Simulation summary

| Compound | Symmetry | Case | Functional | Remark | Result |
|---|---|---|---|---|---|
| GeSi5 | P3m1 | at 0.5 GPa | DFT (r2SCAN) | - | lowest zone-centre optic mode frequency (negative when imaginary) 90.50 cm^-1; mean phonon thermal conductivity κph at a temperature of 300 K 73.91 W/m-K; phonon thermal conductivity κph in the plane normal to c at 300 K 83.48 W/m-K; c-axis lattice thermal conductivity at 300 K 54.77 W/m-K; directionally averaged lattice thermal conductivity at 300 K without isotope scattering 83.88 W/m-K |
| RbTlCuAuI4 | #5 | - | DFT-PBEsol | without LO-TO splitting | highest optical phonon frequency at Γ 249 cm^-1 |